Computed values

rhombohedral Ba2LiO2Br (R-3m, No. 166) / SevenNet-0 (machine-learned potential) / frequency of the lowest Γ-point optical mode (negative values denote imaginary frequencies): 37.35 cm-1
tetragonal La2Sc4In3Ga3 intermetallic (I4/mmm, No. 139) / r²SCAN / E_f: -0.6 eV/atom
BaLuF5 (P4/mmm) / r²SCAN / frequency of the lowest Γ-point optical mode (negative values denote imaginary frequencies): 83.88 cm-1 / mean high-frequency relative permittivity: 2.581 / mean long-wavelength refractive index: 1.607 / linear birefringence (e-ray index minus o-ray index): -0.026
SrCdC2N4 (P2/m) / r²SCAN / volume: 15 Å³ per atom
rhombohedral RbInC2O6 (R-3, No. 148) / SevenNet-0 (machine-learned potential) / GH: 17.45 GPa / Hill-averaged Young's modulus: 45.29 GPa / stiffness matrix element C11: 87.28 GPa / stiffness matrix element C12: 26.97 GPa / stiffness matrix element C13: 25.22 GPa / stiffness matrix element C33: 37.20 GPa
tetragonal MoIrGeSi (P4mm, No. 99) / HSE / calculated energy band gap: 0.0 eV
tetragonal Ga2SiSe (I-42d, No. 122) / r²SCAN (remark: without LO-TO splitting) / ω_max(Γ): 411 cm-1
orthorhombic RuNO2F6 (Cmmm, No. 65), under 6 GPa / optPBE-vdW / magnetic moment per atom: 0.3 μB/atom
hexagonal Zr3O (zirconium oxide) (P6_322, No. 182) / optB86b-vdW (remark: doubtful: it includes the strain energy of another functional's geometry) / E_f: -1.5 eV/atom
rhombohedral ZrTiN2 (zirconium titanium nitride) (R-3m, No. 166) / r²SCAN / (ρλ)_ab: 7.180 10⁻¹⁶ Ω m² / out-of-plane (c-axis) ρλ product: 6.739 10⁻¹⁶ Ω m²
Al2Se5 (I4/m), +1% biaxial strain in the (001) plane / r2SCAN+D3(BJ)-ATM / volume: 25 Å³ per atom
orthorhombic AuPd2 intermetallic (Immm, No. 71) / GGA-PBEsol / polycrystalline shear wave velocity: 1.736 km s⁻¹ / Debye temperature ΘD from the average sound velocity: 235.4 K